Computed values

formula; symmetry; case; functional; result
Zr5Si0.75Ir2.25; P63/mcm; random alloy; r2SCAN meta-GGA; heat of formation -0.78 eV atom⁻¹
MgAu2; Cmcm; (010) surface, ending in Mg over Au; r2SCAN meta-GGA; workfunction 4.03 eV